Relaxed structures from a DFT study of Cu on Ga's site at the threading edge (a-type) dislocation in GaN (P63mc)

They can include metastable forms and reference structures, such as a clean host or a free molecule. Learned potentials proposed many of the starting structures, and made any amorphous part.

The defect in the perfect supercell (CuGa335N336, charge +1, net moment 3 μB), relaxed in r2SCAN:
672
Lattice="17.5099 -19.2996 0 20.6935 19.2996 0 0 0 10.3674" pbc="T T T"
Ga 15.901 -14.703 0.009
Ga 19.119 -14.703 0.009
Ga 22.295 -14.699 0
Ga 14.321 -11.945 0
Ga 17.51 -11.944 0.001
Ga 20.698 -11.945 -0.001
Ga 1.584 -0.934 0.009
Ga 4.778 -0.92 0.001
Ga 33.425 -0.92 0.001
Ga 36.619 -0.935 0.01
Ga 6.372 1.842 -0.001
Ga 31.831 1.841 0
Ga 3.193 1.853 0.009
Ga 35.01 1.853 0.01
Ga 33.418 4.601 0.001
Ga 17.51 15.618 0
Ga 20.694 15.612 0
Ga 23.876 15.618 0
N 23.877 -11.948 1.949
N 9.551 -9.19 1.949
N 12.734 -9.191 1.95
N 19.101 -9.191 1.95
N 22.285 -9.191 1.948
N 25.469 -9.19 1.947
N 7.958 -6.433 1.949
N 11.142 -6.434 1.948
N 14.326 -6.434 1.948
N 17.509 -6.434 1.948
N 20.693 -6.434 1.947
N 23.877 -6.434 1.946
N 27.061 -6.433 1.947
N 30.245 -6.432 1.947
N 9.55 -3.676 1.949
N 12.734 -3.676 1.947
N 15.918 -3.677 1.946
N 19.102 -3.677 1.945
N 22.285 -3.677 1.945
N 25.469 -3.676 1.946
N 28.653 -3.676 1.948
N 31.837 -3.675 1.95
N 11.141 -0.919 1.947
N 14.325 -0.919 1.946
N 17.509 -0.919 1.945
N 20.694 -0.919 1.944
N 23.878 -0.919 1.945
N 27.062 -0.919 1.947
N 30.246 -0.918 1.95
N 9.549 1.838 1.948
N 12.733 1.838 1.946
N 15.917 1.838 1.944
N 19.102 1.838 1.944
N 22.286 1.838 1.944
N 25.47 1.838 1.946
N 28.654 1.838 1.948
N 7.958 4.595 1.949
N 11.142 4.595 1.947
N 14.326 4.595 1.945
N 17.51 4.595 1.944
N 20.694 4.595 1.944
N 23.878 4.595 1.946
N 27.061 4.595 1.947
N 9.551 7.352 1.947
N 12.734 7.353 1.946
N 15.918 7.353 1.945
N 19.102 7.353 1.945
N 22.286 7.353 1.946
N 25.469 7.353 1.947
N 28.653 7.353 1.949
N 11.143 10.11 1.946
N 14.327 10.11 1.946
N 17.51 10.11 1.947
N 20.694 10.11 1.947
N 23.877 10.11 1.948
N 27.06 10.11 1.948
N 15.919 12.867 1.948
N 19.102 12.867 1.949
N 22.285 12.867 1.95
N 25.468 12.867 1.949
N 17.509 -17.462 1.955
N 15.914 -14.703 1.954
N 19.105 -14.703 1.954
N 22.285 -14.704 1.952
N 11.143 -11.948 1.95
N 14.326 -11.948 1.952
N 17.51 -11.949 1.953
N 20.694 -11.948 1.951
N 15.918 -9.191 1.95
N 6.366 -3.675 1.95
N 1.591 -0.923 1.954
N 4.774 -0.918 1.953
N 7.958 -0.919 1.95
N 33.429 -0.918 1.953
N 36.612 -0.923 1.954
N 3.187 1.84 1.954
N 6.366 1.839 1.951
N 31.837 1.839 1.952
N 35.017 1.84 1.954
N 30.245 4.596 1.95
N 33.428 4.595 1.953
N 17.511 15.624 1.951
N 20.694 15.624 1.953
N 23.876 15.624 1.951
Ga 14.319 -15.62 2.597
Ga 17.51 -15.603 2.583
Ga 20.7 -15.619 2.597
Ga 12.731 -12.863 2.591
Ga 15.916 -12.857 2.593
Ga 19.104 -12.857 2.593
Ga 22.289 -12.862 2.591
Ga 11.141 -10.107 2.589
Ga 14.325 -10.105 2.59
Ga 17.51 -10.104 2.59
Ga 20.695 -10.105 2.589
Ga 23.879 -10.107 2.587
Ga 27.062 -10.108 2.586
Ga 9.551 -7.352 2.587
Ga 12.734 -7.35 2.587
Ga 25.469 -7.351 2.585
Ga 28.652 -7.352 2.585
Ga 15.918 -7.349 2.587
Ga 19.102 -7.349 2.587
Ga 22.286 -7.35 2.586
Ga 4.778 -4.598 2.59
Ga 7.961 -4.596 2.588
Ga 11.144 -4.595 2.587
Ga 14.327 -4.594 2.586
Ga 17.51 -4.593 2.585
Ga 20.694 -4.593 2.584
Ga 23.877 -4.594 2.584
Ga 27.06 -4.595 2.585
Ga 30.242 -4.596 2.587
Ga 3.19 -1.844 2.593
Ga 6.372 -1.84 2.59
Ga 9.553 -1.839 2.587
Ga 12.736 -1.838 2.585
Ga 15.919 -1.837 2.584
Ga 19.102 -1.837 2.583
Ga 22.285 -1.837 2.583
Ga 25.468 -1.838 2.584
Ga 28.65 -1.839 2.587
Ga 31.832 -1.841 2.59
Ga 35.013 -1.845 2.594
Ga 1.61 0.909 2.583
Ga 4.785 0.916 2.593
Ga 7.963 0.918 2.589
Ga 11.145 0.919 2.586
Ga 14.327 0.919 2.584
Ga 17.51 0.919 2.583
Ga 20.693 0.919 2.583
Ga 23.876 0.919 2.584
Ga 27.058 0.919 2.586
Ga 30.24 0.918 2.589
Ga 33.418 0.916 2.594
Ga 36.593 0.909 2.583
Ga 6.372 3.678 2.591
Ga 9.554 3.677 2.587
Ga 12.736 3.676 2.584
Ga 15.919 3.676 2.583
Ga 19.102 3.676 2.583
Ga 22.285 3.676 2.583
Ga 25.467 3.676 2.585
Ga 28.649 3.676 2.587
Ga 31.831 3.678 2.591
Ga 7.962 6.435 2.588
Ga 11.144 6.434 2.585
Ga 14.327 6.433 2.584
Ga 17.51 6.432 2.583
Ga 20.693 6.432 2.584
Ga 23.876 6.432 2.585
Ga 27.059 6.433 2.586
Ga 30.241 6.435 2.589
Ga 12.735 9.19 2.585
Ga 15.918 9.189 2.585
Ga 19.101 9.188 2.585
Ga 22.285 9.188 2.586
Ga 25.468 9.189 2.586
Ga 28.651 9.191 2.587
Ga 14.325 11.946 2.586
Ga 17.509 11.944 2.587
Ga 20.693 11.944 2.588
Ga 23.878 11.945 2.588
Ga 27.061 11.946 2.588
Ga 15.915 14.701 2.589
Ga 19.1 14.699 2.591
Ga 22.286 14.699 2.591
Ga 20.693 17.454 2.597
N 14.326 -15.623 4.548
N 17.51 -15.625 4.537
N 20.694 -15.623 4.547
N 12.735 -12.867 4.544
N 15.918 -12.867 4.545
N 19.101 -12.867 4.545
N 22.284 -12.867 4.543
N 11.143 -10.109 4.542
N 14.327 -10.11 4.543
N 17.51 -10.11 4.543
N 20.693 -10.11 4.542
N 23.876 -10.109 4.54
N 27.06 -10.109 4.539
N 9.551 -7.352 4.541
N 12.735 -7.353 4.541
N 15.918 -7.353 4.54
N 19.101 -7.353 4.54
N 22.285 -7.353 4.539
N 25.469 -7.352 4.539
N 28.652 -7.352 4.539
N 4.775 -4.594 4.543
N 7.959 -4.595 4.541
N 11.142 -4.595 4.54
N 14.326 -4.596 4.539
N 17.509 -4.596 4.538
N 20.693 -4.596 4.538
N 23.877 -4.596 4.538
N 27.061 -4.595 4.538
N 30.245 -4.594 4.54
N 3.183 -1.837 4.545
N 6.366 -1.837 4.543
N 9.55 -1.838 4.54
N 12.734 -1.838 4.538
N 15.918 -1.838 4.537
N 19.101 -1.838 4.537
N 22.285 -1.838 4.537
N 25.469 -1.838 4.538
N 28.653 -1.838 4.54
N 31.837 -1.837 4.543
N 35.021 -1.837 4.546
N 1.591 0.92 4.537
N 4.774 0.919 4.545
N 7.957 0.919 4.542
N 11.141 0.919 4.539
N 14.325 0.919 4.537
N 17.509 0.919 4.536
N 20.694 0.919 4.536
N 23.878 0.919 4.537
N 27.062 0.919 4.539
N 30.246 0.919 4.542
N 33.429 0.919 4.546
N 36.613 0.92 4.537
N 6.367 3.676 4.543
N 9.55 3.676 4.54
N 12.734 3.676 4.538
N 15.918 3.676 4.536
N 19.102 3.676 4.536
N 22.286 3.676 4.537
N 25.47 3.676 4.538
N 28.653 3.676 4.541
N 31.837 3.676 4.544
N 7.958 6.433 4.541
N 11.142 6.433 4.538
N 14.326 6.434 4.537
N 17.51 6.434 4.537
N 20.694 6.433 4.537
N 23.878 6.434 4.538
N 27.061 6.433 4.54
N 30.245 6.433 4.542
N 12.734 9.191 4.538
N 15.918 9.191 4.538
N 19.102 9.191 4.538
N 22.286 9.191 4.539
N 25.469 9.191 4.54
N 28.653 9.191 4.541
N 14.327 11.948 4.539
N 17.51 11.948 4.54
N 20.694 11.948 4.541
N 23.877 11.948 4.541
N 27.061 11.948 4.541
N 15.919 14.706 4.542
N 19.102 14.705 4.543
N 22.285 14.705 4.543
N 20.694 17.462 4.547
Ga 17.51 -17.461 5.171
Ga 15.914 -14.701 5.18
Ga 19.105 -14.701 5.18
Ga 22.292 -14.701 5.183
Ga 11.139 -11.945 5.181
Ga 14.323 -11.944 5.183
Ga 17.51 -11.943 5.183
Ga 20.696 -11.944 5.182
Ga 23.88 -11.945 5.18
Ga 9.55 -9.189 5.179
Ga 12.733 -9.188 5.18
Ga 15.918 -9.187 5.18
Ga 19.102 -9.187 5.18
Ga 22.287 -9.188 5.179
Ga 25.47 -9.189 5.178
Ga 7.959 -6.433 5.179
Ga 11.143 -6.432 5.179
Ga 14.326 -6.431 5.178
Ga 17.51 -6.431 5.178
Ga 20.694 -6.431 5.177
Ga 23.877 -6.432 5.177
Ga 27.06 -6.433 5.177
Ga 30.243 -6.434 5.178
Ga 6.369 -3.678 5.181
Ga 9.552 -3.676 5.179
Ga 12.735 -3.675 5.178
Ga 15.918 -3.675 5.176
Ga 19.102 -3.675 5.176
Ga 22.285 -3.675 5.176
Ga 25.468 -3.676 5.176
Ga 28.651 -3.677 5.178
Ga 31.834 -3.678 5.18
Ga 1.593 -0.924 5.18
Ga 4.779 -0.921 5.183
Ga 7.962 -0.919 5.18
Ga 11.145 -0.919 5.178
Ga 14.327 -0.918 5.176
Ga 17.51 -0.918 5.175
Ga 20.693 -0.918 5.175
Ga 23.876 -0.919 5.176
Ga 27.059 -0.919 5.177
Ga 30.241 -0.92 5.18
Ga 33.424 -0.921 5.183
Ga 36.61 -0.924 5.18
Ga 3.188 1.84 5.18
Ga 6.372 1.839 5.182
Ga 9.554 1.839 5.179
Ga 12.736 1.838 5.176
Ga 15.919 1.838 5.175
Ga 19.102 1.838 5.174
Ga 22.285 1.838 5.175
Ga 25.467 1.838 5.176
Ga 28.65 1.838 5.179
Ga 31.832 1.839 5.182
Ga 35.015 1.84 5.18
Ga 7.963 4.597 5.18
Ga 11.145 4.596 5.177
Ga 14.327 4.595 5.175
Ga 17.51 4.595 5.175
Ga 20.693 4.594 5.175
Ga 23.876 4.595 5.176
Ga 27.058 4.595 5.178
Ga 30.24 4.597 5.18
Ga 33.422 4.599 5.183
Ga 9.553 7.353 5.178
Ga 12.736 7.352 5.176
Ga 15.918 7.351 5.176
Ga 19.101 7.351 5.176
Ga 22.285 7.351 5.176
Ga 25.468 7.352 5.178
Ga 28.65 7.353 5.179
Ga 11.143 10.11 5.177
Ga 14.326 10.108 5.177
Ga 17.509 10.107 5.177
Ga 20.693 10.106 5.178
Ga 23.877 10.107 5.178
Ga 27.06 10.109 5.179
Ga 15.917 12.864 5.179
Ga 19.101 12.862 5.18
Ga 22.286 12.862 5.18
Ga 25.469 12.864 5.18
Ga 17.508 15.619 5.182
Ga 20.693 15.616 5.183
Ga 23.878 15.62 5.182
N 17.51 -17.461 7.126
N 15.92 -14.708 7.138
N 19.1 -14.708 7.138
N 22.284 -14.705 7.136
N 11.143 -11.948 7.134
N 14.327 -11.95 7.136
N 17.51 -11.949 7.136
N 20.692 -11.95 7.136
N 23.876 -11.948 7.133
N 9.551 -9.19 7.133
N 12.735 -9.192 7.134
N 15.918 -9.192 7.134
N 19.101 -9.192 7.133
N 22.284 -9.192 7.132
N 25.469 -9.19 7.131
N 7.958 -6.433 7.133
N 11.142 -6.434 7.132
N 14.326 -6.434 7.132
N 17.509 -6.434 7.131
N 20.693 -6.434 7.131
N 23.877 -6.434 7.13
N 27.061 -6.433 7.13
N 30.245 -6.432 7.131
N 6.366 -3.675 7.134
N 9.55 -3.676 7.133
N 12.734 -3.676 7.131
N 15.918 -3.677 7.13
N 19.102 -3.677 7.129
N 22.285 -3.677 7.129
N 25.469 -3.676 7.13
N 28.654 -3.676 7.131
N 31.837 -3.675 7.133
N 1.59 -0.916 7.138
N 4.774 -0.918 7.136
N 7.957 -0.919 7.134
N 11.141 -0.919 7.131
N 14.325 -0.919 7.129
N 17.509 -0.919 7.128
N 20.694 -0.919 7.128
N 23.878 -0.919 7.129
N 27.062 -0.919 7.131
N 30.246 -0.918 7.133
N 33.43 -0.918 7.136
N 36.614 -0.915 7.138
N 3.18 1.838 7.138
N 6.364 1.838 7.136
N 9.549 1.838 7.132
N 12.733 1.838 7.13
N 15.917 1.838 7.128
N 19.102 1.838 7.128
N 22.286 1.838 7.128
N 25.47 1.838 7.13
N 28.655 1.838 7.133
N 31.839 1.838 7.136
N 35.024 1.838 7.138
N 7.958 4.595 7.133
N 11.142 4.595 7.13
N 14.326 4.595 7.129
N 17.51 4.595 7.128
N 20.694 4.595 7.128
N 23.878 4.595 7.129
N 27.062 4.595 7.131
N 30.245 4.595 7.134
N 33.429 4.595 7.136
N 9.55 7.352 7.131
N 12.734 7.353 7.13
N 15.918 7.353 7.129
N 19.102 7.353 7.129
N 22.286 7.353 7.13
N 25.469 7.353 7.131
N 28.653 7.353 7.132
N 11.143 10.11 7.13
N 14.327 10.11 7.13
N 17.51 10.11 7.13
N 20.694 10.11 7.131
N 23.877 10.11 7.132
N 27.06 10.11 7.132
N 15.919 12.868 7.132
N 19.102 12.868 7.133
N 22.285 12.867 7.133
N 25.468 12.868 7.133
N 17.512 15.626 7.136
N 20.694 15.625 7.136
N 23.875 15.626 7.136
Ga 14.321 -15.62 7.773
Ga 17.51 -15.628 7.762
Ga 20.699 -15.62 7.772
Ga 12.731 -12.863 7.774
Ga 15.918 -12.863 7.772
Ga 19.102 -12.863 7.772
Ga 22.288 -12.863 7.773
Ga 11.141 -10.107 7.772
Ga 14.326 -10.107 7.772
Ga 17.51 -10.105 7.772
Ga 20.694 -10.106 7.771
Ga 23.879 -10.107 7.77
Ga 27.062 -10.108 7.769
Ga 9.551 -7.352 7.771
Ga 12.735 -7.351 7.771
Ga 22.285 -7.35 7.769
Ga 25.469 -7.351 7.769
Ga 28.652 -7.352 7.769
Ga 15.918 -7.35 7.771
Ga 19.102 -7.349 7.77
Ga 4.777 -4.597 7.772
Ga 7.961 -4.596 7.771
Ga 11.144 -4.595 7.77
Ga 14.327 -4.594 7.769
Ga 17.51 -4.593 7.768
Ga 20.694 -4.594 7.768
Ga 23.877 -4.594 7.768
Ga 27.06 -4.595 7.769
Ga 30.243 -4.596 7.77
Ga 3.187 -1.84 7.772
Ga 6.37 -1.839 7.772
Ga 9.553 -1.838 7.771
Ga 12.736 -1.838 7.769
Ga 15.919 -1.837 7.768
Ga 19.102 -1.837 7.767
Ga 22.285 -1.837 7.767
Ga 25.468 -1.838 7.768
Ga 28.65 -1.839 7.77
Ga 31.833 -1.84 7.772
Ga 35.017 -1.84 7.772
Ga 1.588 0.921 7.762
Ga 4.778 0.917 7.772
Ga 7.962 0.918 7.771
Ga 11.144 0.919 7.769
Ga 14.327 0.919 7.767
Ga 17.51 0.919 7.766
Ga 20.693 0.919 7.766
Ga 23.876 0.919 7.767
Ga 27.059 0.919 7.769
Ga 30.242 0.918 7.772
Ga 33.425 0.917 7.772
Ga 36.616 0.922 7.762
Ga 6.372 3.677 7.773
Ga 9.554 3.677 7.77
Ga 12.736 3.676 7.768
Ga 15.919 3.676 7.767
Ga 19.102 3.676 7.766
Ga 22.285 3.676 7.767
Ga 25.467 3.676 7.769
Ga 28.65 3.676 7.771
Ga 31.832 3.677 7.773
Ga 7.962 6.435 7.771
Ga 11.144 6.434 7.769
Ga 14.327 6.433 7.768
Ga 17.51 6.432 7.767
Ga 20.693 6.432 7.767
Ga 23.876 6.432 7.768
Ga 27.059 6.433 7.77
Ga 30.242 6.434 7.772
Ga 12.735 9.19 7.768
Ga 15.918 9.189 7.768
Ga 19.101 9.188 7.769
Ga 22.285 9.188 7.769
Ga 25.468 9.189 7.77
Ga 28.651 9.191 7.771
Ga 14.325 11.946 7.769
Ga 17.509 11.945 7.77
Ga 20.693 11.944 7.771
Ga 23.878 11.945 7.771
Ga 27.061 11.947 7.771
Ga 15.916 14.703 7.771
Ga 19.1 14.7 7.773
Ga 22.286 14.7 7.773
Ga 20.694 17.456 7.773
N 14.325 -15.622 9.728
N 17.51 -15.613 9.727
N 20.695 -15.622 9.727
N 12.735 -12.866 9.727
N 15.921 -12.873 9.727
N 19.098 -12.873 9.727
N 22.285 -12.867 9.726
N 11.143 -10.109 9.725
N 14.328 -10.113 9.726
N 17.51 -10.113 9.726
N 20.691 -10.113 9.725
N 23.876 -10.11 9.724
N 27.06 -10.109 9.723
N 9.551 -7.352 9.724
N 12.735 -7.354 9.724
N 15.918 -7.354 9.724
N 19.101 -7.354 9.723
N 22.284 -7.354 9.723
N 25.469 -7.352 9.722
N 28.653 -7.351 9.722
N 4.774 -4.591 9.726
N 7.958 -4.594 9.725
N 11.142 -4.595 9.724
N 14.326 -4.596 9.723
N 17.509 -4.596 9.722
N 20.693 -4.596 9.721
N 23.877 -4.596 9.721
N 27.061 -4.595 9.722
N 30.246 -4.594 9.724
N 3.179 -1.832 9.727
N 6.364 -1.836 9.727
N 9.549 -1.838 9.724
N 12.733 -1.838 9.722
N 15.917 -1.838 9.721
N 19.101 -1.839 9.72
N 22.286 -1.839 9.72
N 25.47 -1.838 9.722
N 28.655 -1.837 9.723
N 31.84 -1.836 9.726
N 35.024 -1.832 9.728
N 1.6 0.914 9.727
N 4.768 0.92 9.727
N 7.954 0.919 9.725
N 11.14 0.919 9.723
N 14.325 0.919 9.721
N 17.509 0.919 9.72
N 20.694 0.919 9.72
N 23.878 0.919 9.721
N 27.063 0.919 9.723
N 30.249 0.919 9.725
N 33.436 0.92 9.728
N 36.604 0.915 9.728
N 6.366 3.676 9.726
N 9.55 3.676 9.724
N 12.733 3.676 9.721
N 15.917 3.676 9.72
N 19.102 3.676 9.72
N 22.286 3.676 9.72
N 25.47 3.676 9.722
N 28.654 3.676 9.724
N 31.837 3.676 9.727
N 7.958 6.433 9.724
N 11.142 6.433 9.722
N 14.326 6.434 9.721
N 17.51 6.434 9.72
N 20.694 6.434 9.721
N 23.878 6.433 9.722
N 27.062 6.433 9.723
N 30.245 6.433 9.725
N 12.734 9.191 9.722
N 15.918 9.191 9.722
N 19.102 9.191 9.722
N 22.286 9.191 9.723
N 25.469 9.191 9.723
N 28.653 9.191 9.724
N 14.327 11.95 9.723
N 17.51 11.949 9.723
N 20.694 11.948 9.724
N 23.877 11.948 9.724
N 27.06 11.949 9.725
N 15.92 14.709 9.725
N 19.102 14.705 9.726
N 22.285 14.705 9.727
N 20.694 17.459 9.728
Cu 17.509 -17.46 10.362
Ga 11.139 -11.944 10.365
Ga 23.881 -11.944 10.364
Ga 9.55 -9.189 10.363
Ga 12.733 -9.189 10.364
Ga 15.918 -9.188 10.365
Ga 19.102 -9.188 10.364
Ga 22.287 -9.189 10.363
Ga 25.47 -9.189 10.361
Ga 7.959 -6.433 10.363
Ga 11.143 -6.433 10.363
Ga 14.326 -6.432 10.362
Ga 17.51 -6.431 10.362
Ga 20.694 -6.432 10.361
Ga 23.877 -6.432 10.361
Ga 27.06 -6.433 10.361
Ga 30.244 -6.434 10.362
Ga 6.369 -3.677 10.365
Ga 9.552 -3.676 10.363
Ga 12.735 -3.675 10.361
Ga 15.918 -3.675 10.36
Ga 19.102 -3.675 10.36
Ga 22.285 -3.675 10.36
Ga 25.468 -3.676 10.36
Ga 28.651 -3.677 10.362
Ga 31.834 -3.677 10.364
Ga 7.961 -0.919 10.365
Ga 11.144 -0.919 10.362
Ga 14.327 -0.918 10.36
Ga 17.51 -0.918 10.359
Ga 20.693 -0.919 10.358
Ga 23.876 -0.919 10.359
Ga 27.059 -0.919 10.361
Ga 30.242 -0.92 10.364
Ga 9.553 1.839 10.363
Ga 12.735 1.838 10.36
Ga 15.918 1.838 10.358
Ga 19.102 1.838 10.358
Ga 22.285 1.838 10.359
Ga 25.468 1.838 10.36
Ga 28.65 1.839 10.363
Ga 7.964 4.598 10.364
Ga 11.145 4.596 10.361
Ga 14.327 4.595 10.359
Ga 17.51 4.595 10.358
Ga 20.693 4.594 10.359
Ga 23.876 4.595 10.36
Ga 27.058 4.595 10.362
Ga 30.239 4.597 10.365
Ga 9.553 7.354 10.362
Ga 12.736 7.353 10.36
Ga 15.918 7.351 10.359
Ga 19.101 7.351 10.359
Ga 22.285 7.351 10.36
Ga 25.468 7.352 10.361
Ga 28.65 7.353 10.363
Ga 11.143 10.11 10.361
Ga 14.326 10.109 10.361
Ga 17.509 10.107 10.361
Ga 20.693 10.106 10.361
Ga 23.877 10.107 10.362
Ga 27.06 10.109 10.363
Ga 15.918 12.864 10.363
Ga 19.101 12.861 10.364
Ga 22.286 12.861 10.364
Ga 25.469 12.865 10.364
